Computed values

r2SCAN run on rhombohedral SrPd4Ga2Al (R-3m) finished: ε2 at 3 eV excluding the intraband (Drude) term = 5.3, ε2 at 5 eV excluding the intraband (Drude) term = 5.0
r2SCAN+rVV10 run on monoclinic MnVS4 (C2/m) finished: ε2 at 3 eV excluding the intraband (Drude) term = 8.5, ε2 at 5 eV excluding the intraband (Drude) term = 7.9
r2SCAN run on hexagonal Hf2PN (P6_3/mmc) finished: ε2 at 0.5 eV excluding the intraband (Drude) term = 58, ε2 at 0.75 eV excluding the intraband (Drude) term = 46, ε2 at 1 eV excluding the intraband (Drude) term = 42, ε2 at 1.25 eV excluding the intraband (Drude) term = 33, ε2 at 1.5 eV excluding the intraband (Drude) term = 26, ε2 at 2 eV excluding the intraband (Drude) term = 20
r2SCAN run on hexagonal Pr2Zn6Ge3 (P-62m) finished: ε2 at 0.5 eV excluding the intraband (Drude) term = 8.0, ε2 at 0.75 eV excluding the intraband (Drude) term = 18, ε2 at 1 eV excluding the intraband (Drude) term = 22, ε2 at 1.25 eV excluding the intraband (Drude) term = 24, ε2 at 1.5 eV excluding the intraband (Drude) term = 28, ε2 at 2 eV excluding the intraband (Drude) term = 40
r2SCAN run on tetragonal Hf5Ru4Cu (P4/mmm) finished: ε2 at 3 eV excluding the intraband (Drude) term = 14, ε2 at 5 eV excluding the intraband (Drude) term = 14
r2SCAN run on hexagonal SrPd5 (P6/mmm) finished: ε2 at 3 eV excluding the intraband (Drude) term = 9.2, ε2 at 5 eV excluding the intraband (Drude) term = 4.4
r2SCAN run on ZrRh4Zn2Ga (P4/mmm) finished: ε2 at 3 eV excluding the intraband (Drude) term = 18, ε2 at 5 eV excluding the intraband (Drude) term = 9.1
r2SCAN run on tetragonal Pd4Au3Sb (I4/mmm) finished: ε2 at 3 eV excluding the intraband (Drude) term = 9.2, ε2 at 5 eV excluding the intraband (Drude) term = 7.1
r2SCAN run on cubic Cu3Ga7 (Im-3m) finished: ε2 at 0.5 eV excluding the intraband (Drude) term = 182, ε2 at 0.75 eV excluding the intraband (Drude) term = 128, ε2 at 1 eV excluding the intraband (Drude) term = 91, ε2 at 1.25 eV excluding the intraband (Drude) term = 59, ε2 at 1.5 eV excluding the intraband (Drude) term = 43, ε2 at 2 eV excluding the intraband (Drude) term = 26
r2SCAN run on orthorhombic Gd2Rh2Cd (Immm) finished: ε2 at 0.5 eV excluding the intraband (Drude) term = 45, ε2 at 0.75 eV excluding the intraband (Drude) term = 42, ε2 at 1 eV excluding the intraband (Drude) term = 28, ε2 at 1.25 eV excluding the intraband (Drude) term = 21, ε2 at 1.5 eV excluding the intraband (Drude) term = 19, ε2 at 2 eV excluding the intraband (Drude) term = 16
r2SCAN run on orthorhombic Sc2Ni (Pnma) finished: ε2 at 0.5 eV excluding the intraband (Drude) term = 63, ε2 at 0.75 eV excluding the intraband (Drude) term = 34, ε2 at 1 eV excluding the intraband (Drude) term = 21, ε2 at 1.25 eV excluding the intraband (Drude) term = 19, ε2 at 1.5 eV excluding the intraband (Drude) term = 21, ε2 at 2 eV excluding the intraband (Drude) term = 19
r2SCAN run on La6Zn5Ga (Cmmm) finished: ε2 at 0.5 eV excluding the intraband (Drude) term = 37, ε2 at 0.75 eV excluding the intraband (Drude) term = 26, ε2 at 1 eV excluding the intraband (Drude) term = 33, ε2 at 1.25 eV excluding the intraband (Drude) term = 37, ε2 at 1.5 eV excluding the intraband (Drude) term = 30, ε2 at 2 eV excluding the intraband (Drude) term = 21
r2SCAN run on orthorhombic SmNiGa4 (Cmcm) finished: ε2 at 0.5 eV excluding the intraband (Drude) term = 83, ε2 at 0.75 eV excluding the intraband (Drude) term = 54, ε2 at 1 eV excluding the intraband (Drude) term = 39, ε2 at 1.25 eV excluding the intraband (Drude) term = 36, ε2 at 1.5 eV excluding the intraband (Drude) term = 32, ε2 at 2 eV excluding the intraband (Drude) term = 26
r2SCAN run on hexagonal Zr3RhPd2Al3 (P-62m) finished: ε2 at 0.5 eV excluding the intraband (Drude) term = 38, ε2 at 0.75 eV excluding the intraband (Drude) term = 37, ε2 at 1 eV excluding the intraband (Drude) term = 24, ε2 at 1.25 eV excluding the intraband (Drude) term = 24, ε2 at 1.5 eV excluding the intraband (Drude) term = 28, ε2 at 2 eV excluding the intraband (Drude) term = 23
r2SCAN run on monoclinic Hf4MoS (C2/m) finished: ε2 at 3 eV excluding the intraband (Drude) term = 17, ε2 at 5 eV excluding the intraband (Drude) term = 10
r2SCAN run on La3Au2Ga4 (C2/m) finished: ε2 at 0.5 eV excluding the intraband (Drude) term = 43, ε2 at 0.75 eV excluding the intraband (Drude) term = 29, ε2 at 1 eV excluding the intraband (Drude) term = 37, ε2 at 1.25 eV excluding the intraband (Drude) term = 34, ε2 at 1.5 eV excluding the intraband (Drude) term = 30, ε2 at 2 eV excluding the intraband (Drude) term = 22
r2SCAN run on tetragonal LaPd2P2 (I4/mmm) finished: ε2 at 0.5 eV excluding the intraband (Drude) term = 16, ε2 at 0.75 eV excluding the intraband (Drude) term = 11, ε2 at 1 eV excluding the intraband (Drude) term = 19, ε2 at 1.25 eV excluding the intraband (Drude) term = 21, ε2 at 1.5 eV excluding the intraband (Drude) term = 18, ε2 at 2 eV excluding the intraband (Drude) term = 11
r2SCAN run on tetragonal Mg3Zn2In (P4/mmm) finished: ε2 at 0.5 eV excluding the intraband (Drude) term = 84, ε2 at 0.75 eV excluding the intraband (Drude) term = 49, ε2 at 1 eV excluding the intraband (Drude) term = 43, ε2 at 1.25 eV excluding the intraband (Drude) term = 26, ε2 at 1.5 eV excluding the intraband (Drude) term = 15, ε2 at 2 eV excluding the intraband (Drude) term = 15
r2SCAN run on GdB4 (P4/mbm) finished: ε2 at 3 eV excluding the intraband (Drude) term = 7.4, ε2 at 5 eV excluding the intraband (Drude) term = 8.7
r2SCAN+rVV10 run on orthorhombic Y2PdTe (Cmcm) finished: ε2 at 3 eV excluding the intraband (Drude) term = 7.1, ε2 at 5 eV excluding the intraband (Drude) term = 8.5
r2SCAN run on hexagonal ThGa2 (P6/mmm) finished: ε2 at 3 eV excluding the intraband (Drude) term = 20, ε2 at 5 eV excluding the intraband (Drude) term = 8.4
r2SCAN run on orthorhombic DyNiIn2 (Cmcm) finished: ε2 at 3 eV excluding the intraband (Drude) term = 15, ε2 at 5 eV excluding the intraband (Drude) term = 8.6
r2SCAN run on hexagonal Pd5AgGa3 (P6_3/mcm) finished: ε2 at 3 eV excluding the intraband (Drude) term = 8.6, ε2 at 5 eV excluding the intraband (Drude) term = 6.2
r2SCAN run on cubic Sc2PdCu (Fm-3m) finished: ε2 at 0.5 eV excluding the intraband (Drude) term = 43, ε2 at 0.75 eV excluding the intraband (Drude) term = 14, ε2 at 1 eV excluding the intraband (Drude) term = 8.8, ε2 at 1.25 eV excluding the intraband (Drude) term = 7.9, ε2 at 1.5 eV excluding the intraband (Drude) term = 6.2, ε2 at 2 eV excluding the intraband (Drude) term = 4.9